Computed values

* triclinic calcium arsenate fluoride apatite: HSE06 hybrid DFT calculated energy gap 6.2 eV